Relaxed structures from a DFT study of B on C's site next to Be on Si's site in SiC (P63mc); 4H polytype, on the C site with 4 Si at 1.89 Å and the Si site with 4 C at 1.89 to 1.90 Å

They can include metastable forms, forms that only their symmetry keeps from distorting, and reference structures, such as a clean host or a free molecule. Many lattices were held, and may come from another functional. Learned potentials proposed many of the starting structures, and made any amorphous part.

A supercell with the defect (1 B, 1 Be, 79 C and 79 Si atoms, charge -1), relaxed in r2SCAN:
160
Lattice="-6.1558 10.6622 0 7.6948 -2.6655 -10.0772 -12.3116 -5.3311 0" pbc="T T T"
Si -6.149 -5.333 -10.051
Si -0.004 -5.33 -10.073
Si -4.616 -2.673 -10.076
Si 4.618 -2.661 -10.076
Si -9.234 0.009 -10.076
Si -6.155 0.001 -10.076
Si 3.083 0.003 -10.073
Si -7.696 2.672 -10.072
Si 1.541 2.672 -10.075
Si -3.083 -5.333 -10.048
B -10.774 2.464 -8.263
C -6.157 -5.349 -8.193
C -3.072 -5.342 -8.191
C -7.694 -2.669 -8.19
C -4.617 -2.673 -8.19
C -1.542 -2.663 -8.189
C 1.522 -2.664 -8.19
C 4.568 -2.661 -8.187
C -9.224 -0.012 -8.187
C -6.15 -0.002 -8.186
C -3.078 -0.003 -8.189
C -0.002 0.003 -8.19
C 3.074 0 -8.186
C -7.645 2.671 -8.183
C -4.6 2.665 -8.189
C -1.538 2.661 -8.191
C 1.539 2.673 -8.186
C -6.153 5.329 -8.185
C -3.082 5.332 -8.188
C -0.013 5.318 -8.188
Si -6.153 -3.585 -7.566
Si -3.078 -3.583 -7.569
Si -0.009 -3.557 -7.561
Si -7.684 -0.898 -7.554
Si -4.616 -0.901 -7.56
Si -1.54 -0.891 -7.561
Si 1.538 -0.886 -7.562
Si 4.638 -0.881 -7.559
Si -6.133 1.779 -7.556
Si -3.073 1.773 -7.56
Si 0.001 1.78 -7.561
Si 3.078 1.776 -7.56
Si -4.62 4.443 -7.558
Si -1.549 4.437 -7.558
Si -7.717 4.452 -7.557
Si 1.538 4.455 -7.552
Si -3.102 7.113 -7.558
Si -9.148 1.779 -7.506
Si -0.087 7.104 -7.509
Be -4.613 -5.856 -7.423
C -7.698 -6.223 -5.661
C -9.235 -3.553 -5.665
C -6.157 -3.561 -5.665
C -3.08 -3.56 -5.667
C -10.774 -0.878 -5.66
C -7.692 -0.893 -5.66
C -4.618 -0.894 -5.666
C -1.54 -0.889 -5.666
C 1.536 -0.887 -5.666
C -6.148 1.775 -5.659
C -3.076 1.775 -5.665
C 0 1.781 -5.667
C -10.772 4.443 -5.662
C -7.692 4.44 -5.656
C -4.618 4.442 -5.662
C -1.544 4.443 -5.664
C -6.16 7.108 -5.664
C -3.088 7.108 -5.662
C -12.339 1.771 -5.626
C -9.207 1.771 -5.625
Si -6.139 -5.352 -5.051
Si -10.773 2.688 -5.068
Si -10.771 -2.658 -5.044
Si -7.689 -2.673 -5.041
Si -4.618 -2.675 -5.046
Si -1.547 -2.671 -5.047
Si -12.318 0.002 -5.027
Si -9.227 0 -5.027
Si -6.153 -0.002 -5.039
Si -3.081 -0.004 -5.046
Si -0.001 0.002 -5.045
Si 3.083 -0.002 -5.046
Si -7.683 2.67 -5.023
Si -4.613 2.665 -5.037
Si -1.539 2.669 -5.044
Si -9.251 5.312 -5.05
Si -6.16 5.329 -5.04
Si -3.081 5.333 -5.039
Si -4.622 7.998 -5.043
Si -1.551 8.001 -5.025
C -9.231 -5.331 -3.159
C -10.772 -2.658 -3.161
C -7.695 -2.668 -3.151
C -4.618 -2.668 -3.153
C -3.084 -0.002 -3.161
C -0.001 0.005 -3.158
C -10.773 2.662 -3.156
C -1.54 2.672 -3.162
C -7.698 7.996 -3.158
C -4.616 7.999 -3.155
C -12.314 -0.004 -3.142
C -9.232 -0.003 -3.142
C -6.157 -0.001 -3.149
C -13.857 2.668 -3.138
C -7.687 2.668 -3.138
C -4.615 2.666 -3.149
C -12.314 5.331 -3.147
C -9.229 5.332 -3.147
C -6.154 5.333 -3.148
C -3.079 5.333 -3.15
Si -10.762 -4.433 -2.537
Si -7.691 -4.445 -2.519
Si -12.311 -1.78 -2.513
Si -9.232 -1.779 -2.513
Si -6.156 -1.78 -2.52
Si -3.08 -1.777 -2.524
Si -13.851 0.889 -2.514
Si -10.772 0.891 -2.519
Si -7.694 0.889 -2.516
Si -4.618 0.889 -2.519
Si -1.55 0.898 -2.537
Si -15.391 3.559 -2.516
Si -12.307 3.554 -2.521
Si -9.236 3.554 -2.522
Si -6.152 3.557 -2.513
Si -3.076 3.555 -2.516
Si -10.772 6.215 -2.523
Si -7.696 6.219 -2.52
Si -4.616 6.223 -2.518
Si -6.158 8.883 -2.537
C -10.753 -4.426 -0.661
C -1.56 0.906 -0.663
C -12.31 -1.78 -0.625
C -9.233 -1.777 -0.625
C -6.156 -1.777 -0.624
C -13.85 0.889 -0.621
C -10.772 0.888 -0.623
C -7.695 0.89 -0.623
C -4.62 0.89 -0.625
C -15.389 3.559 -0.62
C -12.31 3.554 -0.623
C -9.233 3.554 -0.624
C -6.153 3.559 -0.619
C -3.076 3.556 -0.627
C -13.848 6.22 -0.622
C -10.77 6.221 -0.625
C -7.693 6.224 -0.622
C -4.615 6.226 -0.623
C -9.234 8.888 -0.626
C -6.156 8.876 -0.647
Si -0.001 0.036 -0.09
Si -9.235 -0.004 0
Si -6.158 0 0
Si -10.772 2.663 0
Si -7.694 2.667 -0.001
Si -12.309 5.332 -0.001
Si -9.232 5.332 -0.003
Si -3.077 5.328 0
Si -10.773 7.998 0
Si -7.696 8.004 0
